Simulation summary

At the r²SCAN level, ThMn4Al8 (I4/mmm) shows an electrons per atom (filled shells, Al 3p) of 2.2 and a band centre from the Fermi level (filled shells, Al 3p) of -3.69 eV.
According to r²SCAN, orthorhombic Ag3InSn2 (Cmcm) has an electrons per atom (filled shells, Sn 5s) of 1.7, a band centre from the Fermi level (filled shells, Sn 5s) of -7.10 eV, an electrons per atom (filled shells, Sn 5p) of 2.7 and a band centre from the Fermi level (filled shells, Sn 5p) of -3.01 eV.
According to r²SCAN, tetragonal NiZr2N2 (I4/mmm) has an electrons per atom (filled shells, Ni 3d) of 8.7, a band centre from the Fermi level (filled shells, Ni 3d) of -2.32 eV, an electrons per atom (filled shells, Zr 4d) of 2.5, a band centre from the Fermi level (filled shells, Zr 4d) of -3.89 eV, an electrons per atom (filled shells, N 2p) of 4.2 and a band centre from the Fermi level (filled shells, N 2p) of -5.37 eV.
According to r²SCAN, orthorhombic Sc6NiRh5 (Immm) has an electrons per atom (filled shells, Sc 3d) of 1.8, a band centre from the Fermi level (filled shells, Sc 3d) of -2.67 eV, an electrons per atom (filled shells, Ni 3d) of 8.9, a band centre from the Fermi level (filled shells, Ni 3d) of -2.09 eV, an electrons per atom (filled shells, Rh 4d) of 8.4 and a band centre from the Fermi level (filled shells, Rh 4d) of -2.99 eV.
At the r2SCAN+rVV10 level, orthorhombic TlPdPaSe3 (Cmcm) shows an electrons per atom (filled shells, Pa 5f) of 1.7, a band centre from the valence band top (filled shells, Pa 5f) of -1.55 eV, an electrons per atom (filled shells, Se 4p) of 4.3 and a band centre from the valence band top (filled shells, Se 4p) of -3.17 eV.
At the r²SCAN level, monoclinic La3Co4Ga2 (C2/m) shows an electrons per atom (filled shells, Ga 4s) of 1.2, a band centre from the Fermi level (filled shells, Ga 4s) of -6.89 eV, an electrons per atom (filled shells, Ga 4p) of 2.5 and a band centre from the Fermi level (filled shells, Ga 4p) of -2.50 eV.
According to r²SCAN, cubic Yb3Ir4Ge13 (Pm-3n) has an electrons per atom (filled shells, Yb 5d) of 2.1, a band centre from the Fermi level (filled shells, Yb 5d) of -4.88 eV, an electrons per atom (filled shells, Yb 4f) of 13.7, a band centre from the Fermi level (filled shells, Yb 4f) of -0.44 eV, an electrons per atom (filled shells, Ir 5d) of 8.0 and a band centre from the Fermi level (filled shells, Ir 5d) of -3.62 eV.
According to r²SCAN, orthorhombic Ba5Zn6 (Cmmm) has an electrons per atom (filled shells, Ba 5p) of 6.0, a band centre from the Fermi level (filled shells, Ba 5p) of -14.30 eV, an electrons per atom (filled shells, Zn 3d) of 10 and a band centre from the Fermi level (filled shells, Zn 3d) of -7.24 eV.
At the r2SCAN+U level, orthorhombic Cs2CeBr5 (Pnma) shows an electrons per atom (filled shells, Cs 5p) of 6.0, a band centre from the valence band top (filled shells, Cs 5p) of -7.42 eV, an electrons per atom (filled shells, Ce 5d) of 1.6, an electrons per atom (filled shells, Ce 4f) of 1.2, a band centre from the valence band top (filled shells, Ce 4f) of -0.15 eV and an electrons per atom (filled shells, Br 4p) of 5.5.
According to r2SCAN+U, Rb2Pu2O5 (P4/mmm) has an electrons per atom (filled shells, Rb 4p) of 5.9, a band centre from the valence band top (filled shells, Rb 4p) of -10.69 eV, an electrons per atom (filled shells, Pu 6d) of 1.6, a band centre from the valence band top (filled shells, Pu 6d) of -3.59 eV, an electrons per atom (filled shells, Pu 5f) of 4.8 and a band centre from the valence band top (filled shells, Pu 5f) of -1.84 eV.
According to r²SCAN, trigonal Ba4TiSn3Si12O36 (P312) has an electrons per atom (filled shells, Ba 5p) of 5.9, a band centre from the valence band top (filled shells, Ba 5p) of -10.37 eV, an electrons per atom (filled shells, Ti 3d) of 1.9, a band centre from the valence band top (filled shells, Ti 3d) of -3.28 eV, an electrons per atom (filled shells, Sn 5s) of 0.6 and a band centre from the valence band top (filled shells, Sn 5s) of -7.12 eV.
According to r²SCAN, cubic Zr6BiSb (Pm-3) has an electrons per atom (filled shells, Sb 5s) of 1.5, a band centre from the Fermi level (filled shells, Sb 5s) of -10.32 eV, an electrons per atom (filled shells, Sb 5p) of 3.6 and a band centre from the Fermi level (filled shells, Sb 5p) of -3.85 eV.
At the r2SCAN+U level, Li4Co3Mn(PO4)4 (Pm) shows an electrons per atom (filled shells, Co 3d) of 7.2, a band centre from the valence band top (filled shells, Co 3d) of -3.06 eV, an electrons per atom (filled shells, Mn 3d) of 5.2, a band centre from the valence band top (filled shells, Mn 3d) of -2.15 eV, an electrons per atom (filled shells, P 3p) of 1.1 and a band centre from the valence band top (filled shells, P 3p) of -6.57 eV.
At the r²SCAN level, monoclinic La3RhSn3 (C2/m) shows an electrons per atom (filled shells, Sn 5s) of 1.3, a band centre from the Fermi level (filled shells, Sn 5s) of -7.35 eV, an electrons per atom (filled shells, Sn 5p) of 2.7 and a band centre from the Fermi level (filled shells, Sn 5p) of -2.17 eV.
According to r2SCAN+rVV10, trigonal WMoTe2Se2 (P3m1) has an electrons per atom (filled shells, W 5d) of 5.1, a band centre from the valence band top (filled shells, W 5d) of -2.90 eV, an electrons per atom (filled shells, Mo 4d) of 5.3, a band centre from the valence band top (filled shells, Mo 4d) of -2.80 eV, an electrons per atom (filled shells, Te 5s) of 1.8 and a band centre from the valence band top (filled shells, Te 5s) of -11.37 eV.
According to r2SCAN+rVV10, orthorhombic AlNbBr8 (Cmcm) has an electrons per atom (filled shells, Al 3p) of 1.6, an electrons per atom (filled shells, Nb 4d) of 3.7, an electrons per atom (filled shells, Br 4p) of 5.2 and a band centre from the valence band top (filled shells, Br 4p) of -1.81 eV.
At the r²SCAN level, monoclinic RhAu2Zn6 (C2/m) shows an electrons per atom (filled shells, Rh 4d) of 8.9, a band centre from the Fermi level (filled shells, Rh 4d) of -2.44 eV, an electrons per atom (filled shells, Au 5d) of 9.8, a band centre from the Fermi level (filled shells, Au 5d) of -5.30 eV, an electrons per atom (filled shells, Zn 3d) of 10 and a band centre from the Fermi level (filled shells, Zn 3d) of -7.75 eV.
According to r²SCAN, monoclinic Hf3Zr2As2 (C2/m) has an electrons per atom (filled shells, Hf 5d) of 3.2, a band centre from the Fermi level (filled shells, Hf 5d) of -2.05 eV, an electrons per atom (filled shells, Zr 4d) of 3.1, a band centre from the Fermi level (filled shells, Zr 4d) of -1.77 eV, an electrons per atom (filled shells, As 4s) of 1.4 and a band centre from the Fermi level (filled shells, As 4s) of -12.18 eV.
According to r²SCAN, hexagonal Sc6Fe5Al7 (P6_3/mcm) has an electrons per atom (filled shells, Sc 3d) of 1.8, a band centre from the Fermi level (filled shells, Sc 3d) of -1.62 eV, an electrons per atom (filled shells, Fe 3d) of 6.8, a band centre from the Fermi level (filled shells, Fe 3d) of -2.39 eV, an electrons per atom (filled shells, Al 3p) of 2.7 and a band centre from the Fermi level (filled shells, Al 3p) of -2.86 eV.
According to r2SCAN+rVV10, Rb6SrCl8 (Fm-3m) has an electrons per atom (filled shells, Rb 4p) of 6.0, a band centre from the valence band top (filled shells, Rb 4p) of -8.11 eV, an electrons per atom (filled shells, Cl 3p) of 5.8 and a band centre from the valence band top (filled shells, Cl 3p) of -0.38 eV.
At the r²SCAN level, LaAg2Zn4 (I4/mmm) shows an electrons per atom (filled shells, Zn 3d) of 10 and a band centre from the Fermi level (filled shells, Zn 3d) of -7.69 eV.
According to r²SCAN, BaPt3In4 (R-3m) has an electrons per atom (filled shells, In 5p) of 1.9 and a band centre from the Fermi level (filled shells, In 5p) of -3.42 eV.
At the r2SCAN+rVV10 level, trigonal BiCdInBr6 (P-31c) shows an electrons per atom (filled shells, Bi 6s) of 2.0, a band centre from the valence band top (filled shells, Bi 6s) of -10.33 eV, an electrons per atom (filled shells, Bi 6p) of 2.0, an electrons per atom (filled shells, Cd 4d) of 10, a band centre from the valence band top (filled shells, Cd 4d) of -8.24 eV and an electrons per atom (filled shells, In 5s) of 1.9.
At the r²SCAN level, orthorhombic NiRh3As2 (Ibam) shows an electrons per atom (filled shells, As 4p) of 3.4 and a band centre from the Fermi level (filled shells, As 4p) of -5.24 eV.
At the r2SCAN+U level, NaV2O5 (Pmn21) shows an electrons per atom (filled shells, V 3d) of 3.0, a band centre from the valence band top (filled shells, V 3d) of -4.44 eV, an electrons per atom (filled shells, O 2p) of 4.8 and a band centre from the valence band top (filled shells, O 2p) of -4.12 eV.
At the r2SCAN+rVV10 level, triclinic C17H15BrN2O3 (P-1) shows an electrons per atom (filled shells, N 2p) of 3.2, a band centre from the valence band top (filled shells, N 2p) of -5.41 eV, an electrons per atom (filled shells, Br 4p) of 5.0 and a band centre from the valence band top (filled shells, Br 4p) of -2.54 eV.
At the r²SCAN level, monoclinic Y2MoCoSi2C (Cm) shows an electrons per atom (filled shells, Y 4d) of 2.1, an electrons per atom (filled shells, Mo 4d) of 5.4, a band centre from the Fermi level (filled shells, Mo 4d) of -2.87 eV, an electrons per atom (filled shells, Co 3d) of 7.9, a band centre from the Fermi level (filled shells, Co 3d) of -2.15 eV and an electrons per atom (filled shells, Si 3p) of 3.0.
According to r²SCAN, orthorhombic Mo2Co3Rh3 (Amm2) has an electrons per atom (filled shells, Mo 4d) of 5.2, a band centre from the Fermi level (filled shells, Mo 4d) of -3.24 eV, an electrons per atom (filled shells, Co 3d) of 7.7, a band centre from the Fermi level (filled shells, Co 3d) of -2.41 eV, an electrons per atom (filled shells, Rh 4d) of 8.2 and a band centre from the Fermi level (filled shells, Rh 4d) of -3.52 eV.
According to r²SCAN, Ca3PtSn5 (P-62m) has an electrons per atom (filled shells, Pt 5d) of 9.2, a band centre from the Fermi level (filled shells, Pt 5d) of -3.59 eV, an electrons per atom (filled shells, Sn 5s) of 1.6, a band centre from the Fermi level (filled shells, Sn 5s) of -7.42 eV, an electrons per atom (filled shells, Sn 5p) of 3.1 and a band centre from the Fermi level (filled shells, Sn 5p) of -2.93 eV.
According to r²SCAN, orthorhombic La2PdCuGe4 (Amm2) has an electrons per atom (filled shells, La 5d) of 2.1, a band centre from the Fermi level (filled shells, La 5d) of -2.58 eV, an electrons per atom (filled shells, La 4f) of 0.2, a band centre from the Fermi level (filled shells, La 4f) of -1.73 eV, an electrons per atom (filled shells, Pd 4d) of 9.2 and a band centre from the Fermi level (filled shells, Pd 4d) of -3.94 eV.
According to r2SCAN+rVV10, rhombohedral Ag8BiTe6 (R-3) has an electrons per atom (filled shells, Ag 4d) of 9.9, a band centre from the Fermi level (filled shells, Ag 4d) of -4.26 eV, an electrons per atom (filled shells, Bi 6s) of 2.0, a band centre from the Fermi level (filled shells, Bi 6s) of -10.72 eV, an electrons per atom (filled shells, Bi 6p) of 2.6 and an electrons per atom (filled shells, Te 5s) of 1.9.
At the r²SCAN level, monoclinic KSmPdO3 (C2/m) shows an electrons per atom (filled shells, K 3p) of 5.9, a band centre from the valence band top (filled shells, K 3p) of -13.05 eV, an electrons per atom (filled shells, Sm 5d) of 1.3, a band centre from the valence band top (filled shells, Sm 5d) of -3.26 eV, an electrons per atom (filled shells, Pd 4d) of 8.5 and a band centre from the valence band top (filled shells, Pd 4d) of -2.45 eV.